Computed values

r2SCAN+rVV10 predicts that the reaction Si-N + NH3 → Si-NH2 + H-N of one molecule with one Si-N bond in Si3N4 in the amorphous state (attack on Si bonded to 4 N, cleaving one typical 1.74 Å bond to N that links 3 Si, at 118° and 124° to that bond) (remark: a learned potential made the glass) has a calculated E_g (Γ point, unreacted cell without the molecule) of 3.42 eV and a calculated band gap E_g of the simulation cell (Γ point, pre-reactive complex) of 3.33 eV.

PBE0-D3(BJ) on r2SCAN+rVV10 geometries predicts that the reaction Si-O + H2 → Si-H + H-O of one molecule with one Si-O bond in HfSiO4 in the amorphous state (attack at Si with 4 O nearest neighbors, breaking a typical 1.65 Å bond to O, which has 1 Si and 2 Hf neighbors and bond angles of 95° and 127° with that bond) (remark: a learned potential made the glass) has a calculated E_g (Γ point, unreacted cell without the molecule) of 6.71 eV, a calculated band gap E_g of the simulation cell (Γ point, pre-reactive complex) of 6.73 eV and a calculated E_g (supercell, Γ, product state) of 6.61 eV.

PBE0-D3(BJ) on r2SCAN+rVV10 geometries gives the reaction Al-O + HF → Al-F + H-O of one molecule with one Al-O bond in Zr2Al2O7 in the amorphous state (attack at Al 4-fold coordinated by O, leaving O 3-fold coordinated by Al at 116° and 141° to the reacting bond, one 1.76 Å bond chosen for low product energy) (remark: a learned potential made the glass; the molecule splits at another bond first; the attacked bond doesn't fully break) a calculated E_g (supercell, Γ, product state) of 6.12 eV.

r2SCAN+rVV10 gives the reaction B-O + H2 → B-H + H-O of one molecule with one B-O bond in Si28B6P4O75 model of BPSG with three B and two P for every 14 Si (for one 1.35 Å B–O bond chosen for a low-energy transition state, attacked B bonded to 3 O, leaving O bonded to 1 B and 1 Si with a bond angle of 134°) (remark: the glass is a bond-switching model) a calculated E_g (Γ point, unreacted cell without the molecule) of 5.71 eV and a calculated band gap E_g of the simulation cell (Γ point, pre-reactive complex) of 5.76 eV.

PBE0-D3(BJ) on r2SCAN+rVV10 geometries predicts that the reaction La-O + H2O → La-OH + H-O of one molecule with one La-O bond in amorphous La2Si2O7 (at one 2.51 Å bond picked as typical, with the attacked La bonded to 7 O, and the leaving O to 1 Si and 2 La at angles of 97° and 136° to the bond) (remark: a learned potential made the glass) has a calculated E_g (Γ point, unreacted cell without the molecule) of 6.96 eV, a calculated band gap E_g of the simulation cell (Γ point, pre-reactive complex) of 7.02 eV, a calculated HOMO–LUMO gap of the transition-state cell at Γ of 6.96 eV and a calculated E_g (supercell, Γ, product state) of 7.03 eV.

PBE0-D3(BJ) on r2SCAN+rVV10 geometries predicts that the reaction Si-N + HBr → Si-Br + H-N of one molecule with one Si-N bond in amorphous SiCN:H dielectric whose H atomic fraction is 39% (represented by Si36N22C28H54) (at one 1.77 Å bond picked for a low transition state, with the attacked Si bonded to 1 H, 1 N and 2 C, and the leaving N to 1 H and 2 Si at angles of 114° and 121° to the bond) (remark: the glass is a bond-switching model; the highest of 2 saddles) has a calculated HOMO–LUMO gap of the transition-state cell at Γ of 5.62 eV.

PBE0-D3(BJ) on r2SCAN+rVV10 geometries predicts that the reaction Zr-O + H2O → Zr-OH + H-O of one molecule with one Zr-O bond in amorphous ZrO2 (at one 2.02 Å bond picked as typical, with the attacked Zr bonded to 7 O, and the leaving O to 3 Zr at angles of 107° and 145° to the bond) (remark: a learned potential made the glass) has a calculated E_g (Γ point, unreacted cell without the molecule) of 5.95 eV and a calculated band gap E_g of the simulation cell (Γ point, pre-reactive complex) of 5.91 eV.

PBE0-D3(BJ) on r2SCAN+rVV10 geometries gives the reaction Si-CH3 + HBr → Si-Br + CH4 of one molecule with one Si-CH3 bond in Si27C18O45H54 supercell representing low-k OSG (SiCOH) with 2 terminal methyls per 3 Si (single site chosen for a low-energy transition state: bond length 1.85 Å, Si under attack with 3 O and 1 C neighbors, departing C with 3 H and 1 Si neighbors and angles to the bond of 110°, 111° and 112°) (remark: the glass is a bond-switching model) a calculated E_g (Γ point, unreacted cell without the molecule) of 7.91 eV, a calculated band gap E_g of the simulation cell (Γ point, pre-reactive complex) of 7.67 eV, a calculated HOMO–LUMO gap of the transition-state cell at Γ of 5.45 eV and a calculated E_g (supercell, Γ, product state) of 7.72 eV.

PBE0-D3(BJ) on r2SCAN+rVV10 geometries predicts that the reaction Si-O + HCl → Si-Cl + H-O of one molecule with one Si-O bond in H-free amorphous silicon oxycarbide with 9 at.% C (Si42C10O64 model) (at one 1.68 Å bond in a bridge with Si–O–Si angle 125°, chosen for an energetically low product, nearest neighbours 3 O and 1 C for the attacked Si and 2 Si for the leaving O) (remark: the glass is a bond-switching model) has a calculated E_g (Γ point, unreacted cell without the molecule) of 7.16 eV, a calculated band gap E_g of the simulation cell (Γ point, pre-reactive complex) of 7.21 eV, a calculated HOMO–LUMO gap of the transition-state cell at Γ of 6.70 eV and a calculated E_g (supercell, Γ, product state) of 7.29 eV.

PBE0-D3(BJ) on r2SCAN+rVV10 geometries gives the reaction Ta-O + NH3 → Ta-NH2 + H-O of one molecule with one Ta-O bond in Ta2O5 in the amorphous state (scission of one 1.92 Å bond chosen for its low-energy product, with 5 O around the attacked tantalum and 2 Ta subtending 153° at the leaving oxygen) (remark: a learned potential made the glass) a calculated E_g (Γ point, unreacted cell without the molecule) of 5.48 eV and a calculated band gap E_g of the simulation cell (Γ point, pre-reactive complex) of 5.52 eV.

PBE0-D3(BJ) on r2SCAN+rVV10 geometries predicts that the reaction La-O + HF → La-F + H-O of one molecule with one La-O bond in amorphous La2O3 (at one 2.48 Å bond picked as typical, with the attacked La bonded to 7 O, and the leaving O to 4 La at angles of 93°, 98° and 103° to the bond) (remark: a learned potential made the glass; the molecule falls apart with no barrier; the attacked bond doesn't fully break) has a calculated E_g (supercell, Γ, product state) of 5.72 eV.

PBE0-D3(BJ) on r2SCAN+rVV10 geometries gives the reaction Si-N + HF → Si-F + H-N of one molecule with one Si-N bond in Si4O5N2 in the amorphous state (one typical 1.71 Å Si–N bond, bonded neighbours: 1 O and 3 N for the target Si, 3 Si for the outgoing N, whose back-bonds lie at 113° and 119° to the bond) (remark: a learned potential made the glass) a calculated E_g (Γ point, unreacted cell without the molecule) of 6.73 eV and a calculated band gap E_g of the simulation cell (Γ point, pre-reactive complex) of 6.70 eV.